Computed values

| formula | space group | method | softest optical mode frequency at q = 0 (negative if unstable) [cm⁻¹] |
|---|---|---|---|
| MoNb2Ti | Fm-3m | PET-OMAD-S (machine-learned potential) | 166.1 |
| Co2CuAl3 | P4/mmm | MACE-MPA-0 (machine-learned potential) | 122.8 |